First-principles data

r2SCAN+SOC gives orthorhombic C8N2F4 [#19] a SOC-corrected r2SCAN band gap of 3.39 eV.
r2SCAN+U gives monoclinic Rb2Y2NpO6 [#12] a Rb 4p orbital occupancy per atom of 5.9, a mean energy of the filled rubidium 4p states measured from the valence band edge of -11.37 eV, an Y 4d orbital occupancy per atom of 1.2, a mean energy of the filled yttrium 4d states measured from the valence band edge of -3.35 eV, a Np 6d orbital occupancy per atom of 1.5 and a mean energy of the filled neptunium 6d states measured from the valence band edge of -3.68 eV.